An S atom (in a molecule with no bond to the surface; bonded to 3 O and C) of intact adsorbed MeSO3H on α-cristobalite SiO2(101) slab terminated by 2.4 Me3SiO and 2.4 OH groups per nm² of surface (surface coverage 0.61 nm⁻²) was studied in HSE06 ΔSCF on r²SCAN+rVV10 geometries (remark: its lab check passed, but had no case like this; one of several forms of this termination), where its core-level S 2p3/2 binding energy (from the vacuum level of the adsorbate-free surface, calibrated to one measured line) equals 173.92 eV. Within hybrid DFT (HSE06), substitutional P on the Si site in zircon (ZrSiO4) (charge 0, spin 1/2, about Cs symmetry, nucleus: O with 1 Si at 1.61 Å and 2 Zr at 2.19 to 2.21 Å, 2.21 Å from the atom with the most spin, mean of 2 alike) (remark: this charge is never the stable one) is found to have a principal ¹⁷O hyperfine value (smallest in size) of 2.70 MHz, a principal ¹⁷O hyperfine value (middle in size) of 7.73 MHz, a principal ¹⁷O hyperfine value (largest in size) of 8.19 MHz and a core-polarization part of the isotropic ¹⁷O hyperfine coupling of 0.55 MHz. Within HSE06 on r²SCAN geometries, an O atom (bonded to 1 In and 2 Ga; 2.46 Å from the defect) at interstitial H (charge -1; as H on metal; nearest metals In at 1.7 Å, Ga at 2.4 Å, Ga at 2.9 Å, In at 2.9 Å and In at 3.2 Å) in amorphous In-Ga-Zn-O (In:Ga:Zn = 3:1:1) (remark: such values missed their lab check; a learned potential made the glass; usually not the lowest form at this charge) is found to have a quadrupole coupling C_Q of ¹⁷O of 5.79 MHz. Within r²SCAN-D4/SMD//B3LYP-D4 with no outer waters, the aqueous conversion of [Hf(C7H4O3)(OH)2(H2O)3] (distorted capped trigonal prismatic, singlet, ligand bound by 1 carboxyl O and 1 phenolic O) to [Hf(C7H5O3)(OH)3(H2O)] (octahedral, singlet, ligand bound by 2 carboxyl O, protonated at phenolic O) (balanced by liquid water; ligand, in any protonation state: salicylate) (remark: not checked against measurements) is found to have a standard Gibbs energy change at 25 °C of -1.3 kJ/mol. B on N's site in BN (F-43m) (net spin 1 μB at charge +1 and 2 μB at charge 0) was studied in HISS (remark: the spin is unsure; this method missed its lab check), where its transition level above valence band (+1/0) equals 1.71 eV and its transition level below conduction band (+1/0) equals 4.94 eV. N on O's site next to Ta on Hf's site in HfZrO4 (Pc) (polar orthorhombic phase, Hf and Zr in alternate (001) planes, charge +1, spin 1/2, on the O site with 2 Hf and 1 Zr at a mean 2.11 Å, about C1 symmetry, nucleus: Zr with 6 O at 2.03 to 2.26 Å and 1 N at 2.28 Å, 2.28 Å from the atom with the most spin) was studied in r²SCAN on HSE06 geometries (remark: hardly checked against measurements for such a metal; this charge is never the stable one; the isotropic part lacks core polarization; in a test radical the isotropic part was over 25% off the all-electron value), where its axial ⁹¹Zr hyperfine coupling b (A∥ = a + 2b) equals -0.38 MHz. Within DFT (r2SCAN), interfacial V in the Ru(0001)/Ti-TiN(111) coincidence interface (Ti-terminated TiN) (area per solute 1.01 nm², supercell with 16:13 surface cells, rotation angle 13.9°, in-plane strains in TiN of 0.3% and 0.3%) (remark: not checked against measurements; an idealized interface, with no sites tried inside the TiN; the conductor would break within itself first) is found to have a free-surface segregation energy from a substitutional site in bulk Ru (negative if bound) (solute on the Ru fracture surface) of -0.59 eV. Within r²SCAN molecular dynamics, the recoil ejection of Cl from the surface of hydrogen-terminated Si0.5Ge0.5 (100)-(2×1) with singly capped dimer atoms, modified by adding 4.9 × 10¹⁴ cm⁻² of HCl (kick along the outward normal to the Cl atom, which has 1 Cl-Si bond to the surface and is outermost, 1.22 nm² cell at 0 K, one trajectory after a recoil of 4.294 eV, the departing fragment being the kicked atoms with any ligands that hung on them, less any that have broken away) is found to have a rise of the departing fragment (at 10.64 fs) of 0.50 Å, a rise of the departing fragment (at 23.37 fs) of 1.02 Å, a rise of the departing fragment (at 38.77 fs) of 1.51 Å, a rise of the departing fragment (at 80.57 fs) of 2.01 Å and a rise of the departing fragment (at 131.17 fs) of 2.50 Å. Within DFT (r2SCAN), a freestanding 1.8-nm-thick (10-10)-oriented thin film of Ni2Al3 (P-3m1) (16-layer slab, Al-terminated on both sides) is found to have a relaxed interlayer spacing (layers 1 and 2 from the top) of 1.074 Å, a relaxed interlayer spacing (layers 2 and 3 from the top) of 1.179 Å and a relaxed interlayer spacing (layers 3 and 4 from the top) of 1.124 Å. Within hybrid DFT (HSE06), a complex of substitutional S on the O site and substitutional S on the O site in ZnO (ground-state configuration in each charge state) (remark: not checked against measurements) is found to have a lowest principal value of the elastic dipole (positive if it expands the crystal) (charge +2, Fermi level at the valence band top) of 19.7 eV, a middle principal value of the elastic dipole (positive if it expands the crystal) (charge +2, Fermi level at the valence band top) of 29.0 eV and a highest principal value of the elastic dipole (positive if it expands the crystal) (charge +2, Fermi level at the valence band top) of 31.2 eV. Within optB86b-vdW on r²SCAN geometries, interstitial Re (Re_i) diffusion in ZrB2 (P6/mmm) (remark: not checked against measurements) is found to have a migration barrier (within the (001) plane) of 2.77 eV, a migration barrier (in all three dimensions) of 2.97 eV, an energy of the true interstitial above the lowest form, where it takes a host atom's site of 1.43 eV and a migration barrier as a true interstitial, never resting on a host atom's site of 1.39 eV. Within DFT (r2SCAN), Ru at the coincidence interface of Rh(111) with Ti(0001) (one solute atom per 1.00 nm², matched at 16:13 surface cells, rotated by 13.9°, Ti strained by 1.6% and 1.6%) (remark: not checked against measurements; an idealized interface, with no sites tried inside the Ti; a lower structure may exist; the conductor would break within itself first) is found to have a free-surface segregation energy from a substitutional site in bulk Rh (negative if bound) (solute on the Ti fracture surface) of -0.09 eV. Substitutional Hf on the W site in WN (Pm-3m) was studied in optB86b-vdW on r²SCAN geometries (remark: not checked against measurements), where its solution energy (against bulk Hf and bulk W) equals -0.99 eV. An added O atom (bonded to 1 Hf at 2.07 Å and 4 Ta at 2.16 to 2.64 Å; 0.9 Å outside the electrode's outer plane) at O on N's site (0.9 Å outside the electrode's outer plane) in a stack of amorphous HfO2 between TaN(001) electrodes with 4.8 more O per nm² was studied in PBEsol ΔSCF on r²SCAN geometries (remark: atoms' shifts narrowly missed their lab check; one small model of the interface; the stack has a lower, rebuilt form; the oxide's binding energies are probably too high), where its core-level O 1s binding energy (from the Fermi level, calibrated to one measured line) equals 531.32 eV. a-In-Zn-O (In:Zn = 1:3) containing an O_i defect (at a site where it rests at charge 0 as a peroxide ion, with O bonded to Zn at 2.01 Å, Zn at 2.09 Å, In at 2.21 Å, and O bonded to Zn at 1.97 Å, In at 2.15 Å) was studied in HSE06 (relaxed in HSE06) (remark: a learned potential made the glass; not checked against measurements, and a related check on crystals missed; one site in one model), where its transition level below conduction band (0/-1) equals 0.04 eV, its transition level below conduction band (-1/-2) equals 0.90 eV, its transition level above valence band (0/-2) equals 1.71 eV, its transition level above valence band (0/-1) equals 2.15 eV and its transition level above valence band (-1/-2) equals 1.28 eV. An O atom (of a hydroxyl; neighbours Ga at 1.94 Å (which has 5 O), Zn at 2.04 Å (6 O); H at 0.981 Å; 0.98 Å from the defect) at interstitial H (charge -1; as a hydroxyl; nearest metals Ga at 2.4 Å, Zn at 2.6 Å, In at 2.8 Å, Ga at 3.0 Å and Ga at 3.1 Å) in amorphous In-Ga-Zn-O (In:Ga:Zn = 2:3:1) was studied in HSE06 on r²SCAN geometries (remark: such values missed their lab check; a learned potential made the glass; metals trap two of the electrons, and in HSE06 such forms are almost never as stable as charge +1; includes a lasting rearrangement of the glass), where its quadrupole coupling C_Q of ¹⁷O equals -5.51 MHz and its field-gradient asymmetry η equals 0.61. a substitutional Sb impurity at a lattice site 1.4 Å beneath the (100) surface of Mo was studied in BEEF-vdW on rescaled rev-vdW-DF2 geometries (remark: the same calculation in rev-vdW-DF2 missed its lab check on pure metals), where its substitution energy (Sb taken from gaseous SbH3 minus 3/2 H2, Mo returned to solid Mo) equals -0.67 eV and its segregation energy (from the like site 4.6 Å deep, negative if this site is favored) equals -0.45 eV. A complex of interstitial Fe and Ga on a lattice site in Si (spin magnetic moments of 4 and 3 μB in charge states +1 and 0, respectively) was studied in DD-r²SCAN (remark: such values missed their lab check), where its emission width at 0 K (electron capture at charge +1) equals 0.09 eV. Within r²SCAN+rVV10 with HSE06 band edges, substitutional Ti on the Mg site in ordered Mg0.75Cd0.25Te (P-43m) (ordered alloy) (remark: spin-orbit coupling matters here, and is left out; less sure for a partly filled d or f shell; the host's gap may be too narrow; this method missed its lab check) is found to have a transition level above valence band (+2/+1) of 0.57 eV, a transition level below conduction band (+2/+1) of 2.18 eV, a transition level above valence band (+1/0) of 1.31 eV and a transition level below conduction band (+1/0) of 1.44 eV. An O atom (bonded to 2 Ga and 1 Zn; 2.97 Å from the defect) at interstitial H (charge -1; as a hydroxyl; nearest metals Zn at 2.2 Å, Zn at 2.5 Å, Ga at 2.5 Å, Ga at 2.7 Å and Ga at 2.7 Å) in amorphous gallium-zinc oxide (2:1 Ga:Zn) was studied in DFT (r2SCAN) (remark: such values missed their lab check; a learned potential made the glass; the structure isn't a minimum in HSE06; metals trap two of the electrons; includes a lasting rearrangement of the glass), where its quadrupole coupling C_Q of ¹⁷O equals 5.41 MHz and its field-gradient asymmetry η equals 0.54. Within DFT (r2SCAN), CuZn (Pm-3m) ((112)[-1-11] shear loading, all other σ_ij = 0) is found to have a volume change (at 6.6% shear strain) of 0.0 %, a volume change (at 7% shear strain) of 0.0 % and a volume change (at 10.5% shear strain) of 0.0 %. Within PBEsol on rescaled r²SCAN geometries, a free-standing 1.19 nm thick (101) film of MoSi2 (I4/mmm) (12 atomic layers, both faces Si-terminated and cut 0.99 Å above the next Mo layer, with 7.4 N atoms/nm² adsorbed in an ordered layer on the top face, 300 K, current along [1-1-1]) (remark: not checked against measurements; partly reconstructed from the ideal cut) is found to have a ballistic conductance per width of 4.50 G₀/nm, a ballistic conductance per cross-sectional area of 0.295 ×10¹⁵ S/m², a ratio to the bulk's ballistic conductance per area of 1.89, a ratio to the bulk's conductivity (at the same constant relaxation time) of 0.800 and a ratio to the clean film's ballistic conductance (along the same crystal direction) of 0.711. Within DFT (r2SCAN), an O atom (bonded to 3 Ga; 2.94 Å from the defect) at an O vacancy with one H 2.2 Å away (charge -1; as H on metal; the missing O was bonded to 2 Ga and 1 Zn; the metals nearest to the vacant site are Ga at 1.4 Å, Ga at 1.6 Å, Zn at 2.4 Å, Ga at 2.7 Å and Zn at 3.1 Å) in amorphous Ga-Zn oxide (Ga:Zn = 5:1) (remark: not checked against measurements; a learned potential made the glass; metals trap two of the electrons; without the cell's charged background, about 0.2 eV higher per unit of positive charge; with the core hole its sign may differ) is found to have an initial-state O 1s binding-energy shift (relative to its element's mean in the defect-free film) of 0.15 eV and an initial-state O 1s binding-energy shift (relative to the same atom without the defect) of -0.31 eV. Within r²SCAN+rVV10, an O atom (bonded to C and Si; one of 3 alike) of intact adsorbed Si(OEt)4 on amorphous Al2O3 with 7.2 OH per nm² (coverage 0.45 per nm²) (remark: one small patch, and a learned potential made the glass; the surface is metastable, as it has a lower form) is found to have a bond length O-C of 1.42 Å, a bond length O-Si of 1.62 Å and a height above the adsorbate-free surface's top heavy atom of 2.3 Å.